First-principles data

According to r²SCANh, K$_2$Cu$_3$Ge$_5$O$_{14}$ [P-1] has a computed widest DOS gap near the Fermi level E$_F$ of 2.841 eV, a computed E$_{gap}$ (HOMO-LUMO) of 2.841 eV and a maximum local spin moment of 0.734 μB.